Calculated properties

Q: What does DFT-PBE give for Sn$_{2}$PbSi (space group P3m1) (at p = 4.5 GPa)?
A: The a-axis length is 4.366 Å, the cell parameter along the c axis is 7.416 Å, the volumetric mass density is 6.411 g/cm^3, the average nearest-neighbor distance ⟨d$_{NN}$⟩ is 2.643 Å and the average distance from the Pb site to its 4 nearest neighbors is 2.822 Å.

Q: What does DFT-PBE give for a sheet of WTe$_{2}$?
A: The hole effective mass (harmonic mean over directions) is 0.422 m0 and the mean in-plane stiffness (2D Young's modulus) is 85.40 N/m.

Q: What does DFT-r2SCAN give for a sheet of ZrSSe (ε$_{biax}$ = +0.5% in plane)?
A: The theoretical band-gap energy is 1.00 eV.

Task: estimate the DFT-PBEsol result for Ag$_{3}$In$_{3}$SnSb (space group Pmm2) (ε_[010] = -2.4%, uniaxial) (remark: doubtful).
Answer: elastic strain energy 3.361 meV/atom

Q: What does DFT (LDA) give for a sheet of Ga$_{4}$N$_{3}$Cl$_{3}$ (uniaxially strained by -2% along a shortest lattice vector) (remark: doubtful)?
A: The electron affinity χ is 4.39 eV.

Task: estimate the PET-OMat-S (machine-learned potential) result for HfTiSe4 (space group Cmmm) (remark: without LO-TO splitting).
Answer: highest-frequency Γ mode without LO–TO splitting 286 cm-1

As measured, unstrained SiO2 (phase not stated) has a band gap of 9.0 eV (indirect).
Task: estimate the DFT-PBEsol result for beta-tridymite SiO$_{2}$ ((0001) in-plane biaxial strain of -2.4%).
Answer: theoretical band-gap energy 5.37 eV

Task: estimate the DFT-PBEsol result for ordered ZnSe$_{0.25}$S$_{0.75}$ (space group P-43m).
Answer: hole effective mass (harmonic mean over directions) 0.318 m0

Q: What does MACE-MPA-0 (machine-learned potential) give for NdOI (space group P4/nmm)?
A: The cell volume per atom is 26.7 Å3/atom.

Q: What does PET-OMat-S+D3(BJ) (machine-learned potential) give for CsKGe$_{2}$Cl$_{6}$ (space group P4/mmm)?
A: The cell volume per atom is 28.8 Å3/atom.

Task: estimate the RPBE result for ordered Si$_{0.125}$Ge$_{0.875}$ (space group Pmm2) (+2.25% [100]/[010] shear strain).
Answer: elastic strain energy 1.203 meV/atom and shear stress 0.744 GPa

Q: What does DFT (LDA) give for Li$_{6}$O$_{2}$ClBr (space group P4/mmm) ((001) in-plane biaxial strain of -1%)?
A: The theoretical band-gap energy is 4.39 eV.

Task: estimate the PET-OMAD-S (machine-learned potential) result for Cd2Zn (space group I4/mmm).
Answer: minimum optical phonon frequency ω$_{min}$ at the Γ point (imaginary modes negative) 54.18 cm-1

Q: What does DFT-PBE give for Li2NiIn (space group F-43m) (+2.4% biaxial strain in the (111) plane, other dimensions held)?
A: The electronic density of states near the Fermi level (within about 0.2 eV) is 0.475 states/eV per atom and the ⟨v$_{F}$⟩ is 6.684 10⁵ m/s.

Q: What does DFT-PBEsol give for Ta$_{3}$Ag (space group P2/m) (lattice parameters set to Mo$_{3}$Ag values)?
A: The electronic density of states near the Fermi level (within about 0.2 eV) is 0.784 states/eV per atom and the ⟨v$_{F}$⟩ is 3.811 10⁵ m/s.

Task: estimate the DFT-HSE06 result for Li2ScYS4 (space group C2/m).
Answer: theoretical smallest valence-to-conduction band gap at the same k-point 2.925 eV